Calculations on interstitial O in wurtzite InN (P63mc) (charge +1, 1 unpaired electron) with HSE06 (remark: from a small supercell, whose images affect the defect strongly; rough, as an atom is too loosely held to be harmonic) yield an on-site force constant of O (softest direction) of 1.9 eV/Å², an on-site force constant of O (intermediate direction) of 11.4 eV/Å² and an on-site force constant of O (stiffest direction) of 41.0 eV/Å².
With r²SCAN, we obtain for the O interstitial (O(i)) in cubic aluminium antimonide (charge state q = 0) (remark: rough, as an atom is too loosely held to be harmonic) an on-site force constant of O (softest direction) of 0.5 eV/Å², an on-site force constant of O (intermediate direction) of 2.3 eV/Å² and an on-site force constant of O (stiffest direction) of 46.0 eV/Å².